IrPtCo₂Si₄ (space group No. 6), superlattice period 1 + 1 | GGA-PBEsol | density of states within about 0.4 eV of the Fermi energy: 0.353 states/eV per atom
SnPbP₂ (space group No. 13), superlattice period 2 + 2 | GGA-PBE | density of states within about 0.4 eV of the Fermi energy: 0.161 states/eV per atom
RuPtNi2Si4 (space group Pm), 1 + 1 superlattice | WC (remark: doubtful: the average over energy may be far from the value at the Fermi level itself, and can even change the other way) | density of states within about 0.4 eV of the Fermi energy: 0.329 states/eV per atom
Ti4Ag2LiCu (space group P4mm), 1 + 1 superlattice | PW91 | density of states within about 0.4 eV of the Fermi energy: 0.619 states/eV per atom
MoWB8 (space group Pmmn), 2 + 2 superlattice | GGA-PBEsol | density of states within about 0.4 eV of the Fermi energy: 0.103 states/eV per atom
Mg2AuAgZn2 (space group P-6m2) | PW91 | density of states within about 0.4 eV of the Fermi energy: 0.279 states/eV per atom
MgCu2Sn (space group P63/mmc) | SCAN | density of states within about 0.4 eV of the Fermi energy: 0.232 states/eV per atom
CdI2-type nickel ditelluride | r²SCAN | density of states within about 0.4 eV of the Fermi energy: 0.494 states/eV per atom
Pb₂FeSe₂Te (space group No. 156) | GGA-PBE | density of states within about 0.4 eV of the Fermi energy: 0.699 states/eV per atom | spin polarisation in the vicinity of the Fermi level: -53.52 % | maximum spin magnetic moment on a single atom: 3.035 μB
lanthanum digermanide (LaGe₂) (space group No. 191) | optB88-vdW | density of states within about 0.4 eV of the Fermi energy: 0.601 states/eV per atom
ordered RuCoZnSi₀.₅Ge₀.₅ (space group No. 115), superlattice period 1 + 1 | DFT-LDA | density of states within about 0.4 eV of the Fermi energy: 0.457 states/eV per atom
Hf₂ZrSnH₈ (space group No. 166), superlattice period 1 + 1 | r²SCAN | density of states within about 0.4 eV of the Fermi energy: 0.246 states/eV per atom
RuPtNi₂Ge₄ (space group No. 6) | GGA-PBE | density of states within about 0.4 eV of the Fermi energy: 0.348 states/eV per atom
TiSeS (space group No. 164), superlattice period 4 + 4 | DFT-LDA (remark: doubtful) | density of states within about 0.4 eV of the Fermi energy: 0.296 states/eV per atom
alpha-chromium | DFT-LDA | density of states within about 0.4 eV of the Fermi energy: 0.718 states/eV per atom | intraband plasma frequency ω_p (isotropic average): 7.636 eV | bulk resistivity × MFP, directional mean: 5.501 10⁻¹⁶ Ω m²
Ba2CuO2Te (space group P4/mmm) | r2SCAN+D3(BJ) | density of states within about 0.4 eV of the Fermi energy: 0.300 states/eV per atom
TaWS₄ (space group No. 187) | DFT-LDA | density of states within about 0.4 eV of the Fermi energy: 0.332 states/eV per atom
MoGeSi (space group No. 107) | DFT-LDA | density of states within about 0.4 eV of the Fermi energy: 0.177 states/eV per atom
ordered Sn₀.₂₅Ge₀.₇₅ (space group No. 31) | rVV10 | density of states within about 0.4 eV of the Fermi energy: 0.107 states/eV per atom
SnPb (space group No. 123), superlattice period 1 + 1 | GGA-PBEsol (remark: doubtful: the k-mesh, or the interpolation on it, may be too coarse) | density of states within about 0.4 eV of the Fermi energy: 0.483 states/eV per atom
CoIrNi₂Cu₄ (space group No. 6), superlattice period 1 + 1 | GGA-PBEsol | density of states within about 0.4 eV of the Fermi energy: 0.950 states/eV per atom | spin polarisation in the vicinity of the Fermi level: -40.61 % | maximum spin magnetic moment on a single atom: 1.614 μB
Ag₃Au₃InSn (space group No. 187), superlattice period 1 + 1 | DFT-LDA (remark: doubtful: the average over energy may be far from the value at the Fermi level itself, and can even change the other way) | density of states within about 0.4 eV of the Fermi energy: 0.303 states/eV per atom
CrNi₃ (space group No. 59) | AM05 (remark: not the ground state) | density of states within about 0.4 eV of the Fermi energy: 1.181 states/eV per atom | maximum spin magnetic moment on a single atom: 0.003 μB
Y2CF (space group R-3m) | WC | density of states within about 0.4 eV of the Fermi energy: 0.373 states/eV per atom